First-principles data

[r2SCAN+U] tetragonal Sr3V5O12 in No. 142: hole effective mass in the ab plane = 9.2 m₀, effective hole mass along the crystallographic c axis = 12 m₀
[r2SCAN+rVV10] CsRbSiSeS2 in C2/m: mh* (3° from c*) = 2.9 m₀, hole effective mass along [010] = 3.0 m₀, m* of holes at 3° from the a-axis = 5.8 m₀
[r2SCAN] monoclinic BaMo2O4(PO4)2 in No. 14: a-axis hole effective mass = 5.2 m₀, hole effective mass along [010] = 10 m₀
[r2SCAN] monoclinic LiMnOsO6 in No. 5: hole effective mass along [010] = 4.2 m₀, hole mass 6° off the c-axis = 8.0 m₀, m* of holes at 6° from the normal to (100) = 17 m₀
[r2SCAN+rVV10] CaY2Se4 in P2/m: hole mass 14° off [101] = 0.65 m₀, hole mass 13° off [10−1] = 1.1 m₀, hole effective mass along [010] = 1.8 m₀
[r2SCAN+U] triclinic Mn2SnV3(PO4)6 in No. 1: hole mass 2° off [101] = 19 m₀
[r2SCAN] rhombohedral Ba2PbCeO6 in No. 148: hole effective mass in the ab plane = 1.5 m₀, effective hole mass along the crystallographic c axis = 1.2 m₀
[r2SCAN] K3V5S10 in P1: m* of holes at 17° from the a-axis = 2.9 m₀, hole mass 12° off [10−1] = 4.6 m₀, effective hole mass at 12 degrees from the direction perpendicular to the a–c plane = 8.0 m₀
[r2SCAN] orthorhombic Ag5BiSe4 in No. 71: a-axis hole effective mass = 0.14 m₀, hole effective mass along [010] = 1.0 m₀, effective hole mass along the crystallographic c axis = 20 m₀
[r2SCAN] Rb2Li2CeO4 in C2/m: effective hole mass mh along the reciprocal axis a* = 3.1 m₀, hole effective mass along [010] = 9.1 m₀, effective hole mass along the crystallographic c axis = 14 m₀
[r2SCAN+rVV10] monoclinic RbCaNbS4 in No. 11: hole effective mass along [010] = 0.60 m₀, m* of holes at 3° from the a-axis = 5.1 m₀, mh* (3° from c*) = 12 m₀
[r2SCAN+rVV10] triclinic C15H11IO4 in No. 2: m* of holes at 6° from the normal to (100) = 1.3 m₀, hole mass mh at 5° off the b-axis = 2.6 m₀
[r2SCAN+rVV10] tetragonal CmTe2O5Br in No. 139: hole effective mass in the ab plane = 1.2 m₀, effective hole mass along the crystallographic c axis = 3.6 m₀
[r2SCAN] orthorhombic CdBeSe2 in No. 26: a-axis hole effective mass = 0.24 m₀, hole effective mass along [010] = 1.9 m₀, effective hole mass along the crystallographic c axis = 2.0 m₀
[r2SCAN+rVV10] monoclinic Cs2RbBiCl6 in No. 14: hole effective mass perpendicular to the ab plane = 3.4 m₀, hole effective mass along [010] = 3.7 m₀, a-axis hole effective mass = 4.6 m₀
[r2SCAN+U] β-FeMoO4 in C2/m: hole effective mass along [010] = 4.1 m₀, hole mass 25° off [101] = 12 m₀
[r2SCAN] orthorhombic CsNbO(SO4)2 in No. 62: effective hole mass along the crystallographic c axis = 16 m₀, hole effective mass along [010] = 18 m₀
[r2SCAN+U+rVV10] trigonal Rb3Mg2MnCl9 in No. 164: hole effective mass in the ab plane = 1.7 m₀, effective hole mass along the crystallographic c axis = 8.8 m₀
[r2SCAN] monoclinic Mg2ScO2(PO4) in No. 15: m* of holes at 20° from the normal to (100) = 2.5 m₀, hole effective mass along [010] = 5.2 m₀, hole mass 20° off the c-axis = 31 m₀
[r2SCAN+rVV10] monoclinic Ba2S3 in No. 8: m* of holes at 2° from the normal to (100) = 1.0 m₀, hole mass 2° off the c-axis = 1.6 m₀, hole effective mass along [010] = 1.7 m₀
[r2SCAN+rVV10] tetragonal strontium phosphide in No. 122: hole effective mass in the ab plane = 0.72 m₀, effective hole mass along the crystallographic c axis = 2.5 m₀
[r2SCAN+rVV10] C26H38Ge2N4 in P-1: m* of holes at 5° from the a-axis = 1.5 m₀, hole mass mh at 5° off the b-axis = 2.9 m₀
[r2SCAN] trigonal AgTaWO6 in No. 163: hole effective mass in the ab plane = 1.6 m₀, effective hole mass along the crystallographic c axis = 0.88 m₀
[r2SCAN] orthorhombic CsCdGaF6 in No. 74: hole effective mass along [010] = 1.2 m₀, a-axis hole effective mass = 8.8 m₀, effective hole mass along the crystallographic c axis = 9.0 m₀